aluminum tantalate (AlTaO4) (space group Pbcn, #60) by MPB, on r2SCAN with the gap of HSE06 → minimum center-to-center spacing of two waveguides at a wavelength of 633 nm 996 nm